Computed values

| Formula | Case | Theory | Remark | Distance between the attacked and leaving Si atoms [Å] | r(Si_attacked–O_molecule) [Å] | O(molecule)–H(transferred) distance [Å] | Distance between the leaving Si and the transferred H [Å] |
|---|---|---|---|---|---|---|---|
| a-Si:H with 10 at.% H (H12Si108 model) | reaction Si-Si + CH3OH → Si-OCH3 + H-Si of one molecule with one Si-Si bond, at one 2.43 Å bond picked for a low product, with the attacked Si bonded to 4 Si, and the leaving Si to 4 Si at angles of 62°, 91° and 119° to the bond, in the product | r2SCAN+rVV10 | a learned potential made the glass | 3.32 | 1.68 | 4.81 | 1.50 |